DFT results

compound & space group & system & theory & remark & result \\
\hline
cubic Sc3GeN & No. 221 & 6 GPa & N12 & - & average DOS within approximately ±0.2 eV of the Fermi level 0.533 states/eV per atom \\
orthorhombic La2PtAu & No. 26 & - & GGA-PBEsol & - & average DOS within approximately ±0.2 eV of the Fermi level 0.796 states/eV per atom \\
C40 NbSi2 & P6222 & -1.5% biaxial strain in the (10-10) plane & GGA-PBEsol & - & average DOS within approximately ±0.2 eV of the Fermi level 0.370 states/eV per atom; E_strain 10.31 meV per atom; ⟨σ_∥⟩ (tension positive) -7.589 GPa \\
CaLaInSn & Amm2 & - & GGA-PBEsol & - & average DOS within approximately ±0.2 eV of the Fermi level 0.630 states/eV per atom; Fermi velocity averaged over the Fermi surface 3.026 10⁵ m/s; polycrystalline shear modulus in the Voigt-Reuss-Hill approximation 25.49 GPa; E_Hill 65.11 GPa; VRH Poisson's ratio 0.277; longitudinal wave velocity of the polycrystalline aggregate 3.839 km s⁻¹ \\
rhombohedral Ge3Te4 & No. 166 & 4 GPa & vdW-DF & - & average DOS within approximately ±0.2 eV of the Fermi level 0.485 states/eV per atom \\
NbS & Fm-3m & - & rSCAN & - & average DOS within approximately ±0.2 eV of the Fermi level 0.908 states/eV per atom; Fermi velocity averaged over the Fermi surface 7.185 10⁵ m/s \\
tetragonal TaRh2Al & No. 123 & uniaxial strain ∥ [110]: -3% & HSE & - & average DOS within approximately ±0.2 eV of the Fermi level 0.362 states/eV per atom; Fermi velocity averaged over the Fermi surface 7.991 10⁵ m/s; E_strain 11.34 meV per atom; applied uniaxial stress (σ > 0 for tension) -8.232 GPa \\
trigonal Pd3CuIn2 & No. 156 & - & LDA (VWN) & doubtful & average DOS within approximately ±0.2 eV of the Fermi level 0.417 states/eV per atom \\
YZr7 & Immm & - & r²SCAN & - & average DOS within approximately ±0.2 eV of the Fermi level 0.679 states/eV per atom \\
HfZrSi2As2 & P4mm & - & GGA-PBEsol & - & average DOS within approximately ±0.2 eV of the Fermi level 0.323 states/eV per atom \\
trigonal In2B2N3As & No. 156 & - & rev-vdW-DF2 & - & average DOS within approximately ±0.2 eV of the Fermi level 0.225 states/eV per atom \\
tetragonal Co5CuP & No. 123 & - & optPBE-vdW & - & average DOS within approximately ±0.2 eV of the Fermi level 1.442 states/eV per atom; spin polarisation near the Fermi level -71.89 %; maximum spin magnetic moment on a single atom 1.701 Bohr magnetons \\
chi-WCo3 & - & +2.4% biaxial (0001) strain at constant perpendicular cell length & r²SCAN & - & average DOS within approximately ±0.2 eV of the Fermi level 0.553 states/eV per atom; spin polarisation near the Fermi level 21.72 %; maximum spin magnetic moment on a single atom 0.807 Bohr magnetons \\
CaAuSb & P63mc & - & LDA & - & average DOS within approximately ±0.2 eV of the Fermi level 0.077 states/eV per atom \\
trigonal Ti6O & No. 162 & ε_biax = -3.6% in the (11-20) plane & r²SCAN & - & average DOS within approximately ±0.2 eV of the Fermi level 0.743 states/eV per atom; ⟨σ_∥⟩ (tension positive) -9.913 GPa \\
monoclinic PdPtB & No. 10 & - & GGA-PBEsol & - & average DOS within approximately ±0.2 eV of the Fermi level 0.267 states/eV per atom \\
tetragonal Co4Ni4N & No. 139 & - & HSE & - & average DOS within approximately ±0.2 eV of the Fermi level 0.367 states/eV per atom; spin polarisation near the Fermi level -38.47 %; maximum spin magnetic moment on a single atom 2.133 Bohr magnetons \\
BaTi2AlO6 & Cm & - & GGA-PBEsol & - & average DOS within approximately ±0.2 eV of the Fermi level 0.308 states/eV per atom; spin polarisation near the Fermi level 75.97 %; maximum spin magnetic moment on a single atom 0.517 Bohr magnetons \\
tetragonal MnRh2In & No. 123 & ε_biax = +2% in the (001) plane & rMS-RPBEl & - & average DOS within approximately ±0.2 eV of the Fermi level 0.528 states/eV per atom; Fermi velocity averaged over the Fermi surface 3.463 10⁵ m/s; spin polarisation near the Fermi level 52.26 %; maximum spin magnetic moment on a single atom 3.958 Bohr magnetons \\
Sr2PdLiAs2 & P-6m2 & +1% uniaxial strain along [010] & GGA-PBEsol & - & average DOS within approximately ±0.2 eV of the Fermi level 0.587 states/eV per atom; E_strain 0.721 meV per atom; applied uniaxial stress (σ > 0 for tension) 0.993 GPa \\
trigonal TiSTe & No. 156 & - & HSE03 & - & average DOS within approximately ±0.2 eV of the Fermi level 0.278 states/eV per atom \\
SrCaCo4C4 & I422 & - & HSE & - & average DOS within approximately ±0.2 eV of the Fermi level 0.305 states/eV per atom \\
Cd4SnSTe4 & R-3m & - & r²SCAN & - & average DOS within approximately ±0.2 eV of the Fermi level 0.132 states/eV per atom \\
CrB-type ScSi & - & ε_biax = +3% in the (100) plane & WC & - & average DOS within approximately ±0.2 eV of the Fermi level 0.593 states/eV per atom; Fermi velocity averaged over the Fermi surface 3.931 10⁵ m/s; E_strain 20.92 meV per atom; ⟨σ_∥⟩ (tension positive) 5.797 GPa \\